At the PET-OMat-S (machine-learned potential) level, CuGaInLiTe4 (space group I-4) shows a VRH shear modulus G of 16.09 GPa, a Hill Young's modulus EH of 41.69 GPa, an elastic stiffness coefficient c11 of 46.60 GPa, an elastic stiffness coefficient c12 of 26.50 GPa, an elastic stiffness coefficient c13 of 27.34 GPa and an elastic stiffness coefficient c33 of 50.51 GPa.
At the PET-OMat-S+D3(BJ) (machine-learned potential) level, As3PSe6 (space group Pm) shows a VRH shear modulus G of 17.49 GPa, a Hill Young's modulus EH of 44.26 GPa and a ν_VRH of 0.265.
According to PET-OMat-S (machine-learned potential), BiTe4Tl3 (space group I4/mmm) has a VRH shear modulus G of 10.39 GPa, a Hill Young's modulus EH of 27.83 GPa, an elastic stiffness coefficient c11 of 62.07 GPa, an elastic stiffness coefficient c12 of 27.29 GPa, an elastic stiffness coefficient c13 of 10.96 GPa and an elastic stiffness coefficient c33 of 45.42 GPa.
At the GGA-PBEsol level, KNaO4Os (space group I-4) shows a VRH shear modulus G of 6.54 GPa, a Hill Young's modulus EH of 17.47 GPa, an elastic stiffness coefficient c11 of 34.53 GPa, an elastic stiffness coefficient c12 of 9.02 GPa and an elastic stiffness coefficient c13 of 11.83 GPa.